First-principles data

Si(100)-(2×1) with Cl-saturated dimers (1 Cl on each dimer Si), one impact of a neutral 50 eV Ar atom, incident at 55° from the normal, on a line that passes 0.91 Å from Cl 1.9 Å above the top and 1.65 Å from Si 1.2 Å below the top, slab at 0 K | r2SCAN (remark: not checked against measurements; a longer run might end differently; one trajectory, not a mean) | permanent energy change of the relaxed substrate and any sputtered or scattered species at rest, referenced to the unbombarded substrate and free projectile 4.10 eV